Within ωB97X-D3(BJ), the reaction of SiH2I2 with SiH4 to form SiH3SiHI2 and H2 in the gas phase is found to have an activation entropy at 298 K and 1 bar (from separated reactants, singlet path) of -134.6 J/(mol K) and a zero-point contribution to the activation enthalpy (from separated reactants, singlet path) of 1.0 kJ/mol.

Within ωB97X-D3(BJ), the gas-phase addition of H2 to WO2Cl2 to form WH(O)(OH)Cl2 is found to have an activation entropy at 298 K and 1 bar (from separated reactants, singlet path) of -112.0 J/(mol K) and a zero-point contribution to the activation enthalpy (from separated reactants, singlet path) of 11.1 kJ/mol.

the gas-phase reaction MoOF4 + Si(OOH)(OSiH3)3 → Mo(OOSi(OSiH3)3)(OH)F4 (second reactant: a molecular model of a hydroperoxide; surface modeled: silica) was studied in ωB97X-D3(BJ) (remark: another of the model's groups binds in the highest saddle, which may lie too low), where its activation entropy at 298 K and 1 bar (from separated reactants, singlet path) equals -209.4 J/(mol K) and its zero-point contribution to the activation enthalpy (from separated reactants, singlet path) equals -4.4 kJ/mol.

the gas-phase ligand exchange MoCp2Cl2 + AlH3 → MoHCp2Cl + AlH2Cl was studied in ωB97X-D3(BJ), where its activation entropy at 298 K and 1 bar (from separated reactants, singlet path) equals -160.3 J/(mol K) and its zero-point contribution to the activation enthalpy (from separated reactants, singlet path) equals 6.1 kJ/mol.

the O-atom transfer PtCl2(CO)(g) + N2O(g) → PtOCl2(CO)(g) + N2(g) was studied in ωB97X-D3(BJ), where its activation entropy at 298 K and 1 bar (from separated reactants, singlet path) equals -132.5 J/(mol K) and its zero-point contribution to the activation enthalpy (from separated reactants, singlet path) equals -6.4 kJ/mol.

Within ωB97X-D3(BJ), the gas-phase reaction Hf(N(CH3)2)4 + cyclo[CH2SiH2CH2SiH2] → Hf(CH2SiH2CH2SiH2N(CH3)2)(N(CH3)2)3 (second reactant: a molecular model of a carbosilane ring of two Si; surface modeled: a low-k organosilicate) (remark: another of the model's groups binds in the highest saddle, which may lie too low) is found to have an activation entropy at 298 K and 1 bar (from separated reactants, singlet path) of -232.9 J/(mol K) and a zero-point contribution to the activation enthalpy (from separated reactants, singlet path) of 15.2 kJ/mol.